We ran r2SCAN meta-GGA on Ti₆IrPt₅ (C2/m) and found that its titanium 3d occupation number per atom is 2.9, its mean energy of the filled titanium 3d states measured from the Fermi level is -2.20 eV, its iridium 5d occupation number per atom is 8.0, its mean energy of the filled iridium 5d states measured from the Fermi level is -3.25 eV, its platinum 5d occupation number per atom is 8.9 and its mean energy of the filled platinum 5d states measured from the Fermi level is -4.22 eV.
When Sc2Pt2Al3Si (Cm) is calculated with r2SCAN meta-GGA, the silicon 3p occupation number per atom is 3.0 and the mean energy of the filled silicon 3p states measured from the Fermi level is -4.10 eV.
When RbCa(NH2)3 (C2/c) is calculated with r2SCAN meta-GGA, the pressure derivative of the band gap is 189 meV/GPa, the calculated band-gap deformation potential dE_g/d ln V is -2.59 eV, the calculated hydrostatic deformation potential of the lowest direct gap (dE/d ln V) is -2.87 eV and the bulk modulus is 13.7 GPa.
We ran r2SCAN meta-GGA on TbPd₂Si (Pnma) and found that its modulus of rigidity is 51.0 GPa, its elastic modulus is 136 GPa, its Poisson's coefficient ν is 0.33, its crystal density is 9.46 g cm⁻³, its bulk modulus is 136 GPa and its universal anisotropy index (5G_V/G_R + K_V/K_R − 6) is 0.18.